First-principles data

Compound, Symmetry, Theory, Rashba contribution to the spin texture at the valence band edge (HSE06) [%]
BIBO (BiB3O6), -, HSE06 with spin-orbit coupling, 26
SnGeTeS, R3m, HSE06 with spin-orbit coupling, 100
Hg3O2, "R32, no. 155", HSE06 with spin-orbit coupling, 41
Bi(OH)Te·2H2O, "Cm, no. 8", HSE06 with spin-orbit coupling, 55
PoCO3, "R3m, no. 160", HSE06 with spin-orbit coupling, 0.00